First-principles data

gaseous AuMe(NH3)⁺, doublet, cation of: ammine(methyl)gold
functional: ωB97X-D3(BJ)
Hirshfeld charge on the Au atom: 0.54 e
Hirshfeld charge on the methyl ligand: 0.12 e
Hirshfeld charge on the ammine ligand: 0.34 e
Hirshfeld spin population on the Au atom: 0.55
Hirshfeld spin population on the methyl ligand: 0.44
Hirshfeld spin population on the ammine ligand: 0.01

gaseous AuMe(CNMe)⁻, doublet, anion of: methyl(methyl isocyanide)gold
functional: ωB97X-D3(BJ)
Hirshfeld charge on the Au atom: 0.01 e
Hirshfeld charge on the methyl ligand: -0.43 e
Hirshfeld charge on the methyl isocyanide ligand: -0.58 e
Hirshfeld spin population on the Au atom: 0.14
Hirshfeld spin population on the methyl ligand: 0.03
Hirshfeld spin population on the methyl isocyanide ligand: 0.83